Calculated properties

## RuPt2 [C2/m, #12]
BEEF-vdW results
density of states within about 0.4 eV of the Fermi level: 1.455 states/eV per atom

## Cd3Al3Sb3SO2 [Cm, #8]
r²SCAN results
density of states within about 0.4 eV of the Fermi level: 0.114 states/eV per atom

## In5GaS8 [I-4, #82], at p = 4 GPa
PBEsol results
density of states within about 0.4 eV of the Fermi level: 0.202 states/eV per atom

## CoPdZn10 [C2/m]
r²SCAN results
density of states within about 0.4 eV of the Fermi level: 0.319 states/eV per atom

## Ir6Zn3Al2Ga [Immm]
HSE06 results
density of states within about 0.4 eV of the Fermi level: 0.194 states/eV per atom
energy of mixing from Ir2ZnGa and Ir2ZnAl in the Fm-3m structure: -1.297 meV/atom

## SrAgGe3 [Fmm2]
WC results
density of states within about 0.4 eV of the Fermi level: 0.285 states/eV per atom

## aluminum diboride [P6/mmm, #191]
r²SCAN results
density of states within about 0.4 eV of the Fermi level: 0.121 states/eV per atom
highest zone-centre vibration of the computed cell: 999.0 cm⁻¹

## Sc2SeO [R-3m, #166]
r²SCAN+D3(BJ) results
density of states within about 0.4 eV of the Fermi level: 0.288 states/eV per atom

## TaMo2Cu6Al3 [Cmmm, #65]
PBEsol results
density of states within about 0.4 eV of the Fermi level: 0.374 states/eV per atom
shear modulus (Hill average): 85.08 GPa
Young's modulus (Hill average): 220.1 GPa
highest zone-centre vibration of the computed cell: 362.4 cm⁻¹
energy of mixing from TaCu2Al and MoCu2Al in the P4/mmm structure: -16.34 meV/atom
Poisson's ratio (Hill average): 0.294

## HgPb3Sn2Te6 [C2/m]
optB86b-vdW results
density of states within about 0.4 eV of the Fermi level: 0.298 states/eV per atom

## MnPSe4 [P-1, #2]
vdW-DF-cx results
density of states within about 0.4 eV of the Fermi level: 0.364 states/eV per atom
spin polarisation near the Fermi level: -26.21 %
largest spin moment on one atom: 2.485 μB

## MgScWO4 [Imma, #74]
r²SCAN+D3(BJ) results
density of states within about 0.4 eV of the Fermi level: 0.298 states/eV per atom